Computed values

We ran PBEsol on AgAlScZn (space group F-43m) ((001) in-plane biaxial strain of +3%, no out-of-plane cell relaxation) and found that its computed band gap is 0.00 eV. When Cl5FKPdRb2 (space group Cm) is calculated with HSE06, the computed band gap is 0.00 eV. We ran r²SCANh on CsRbSe4Y2 (space group P-6m2) and found that its computed band gap is 2.90 eV. When BiLiSSe (space group R3m) is calculated with HSE06, the computed band gap is 1.81 eV.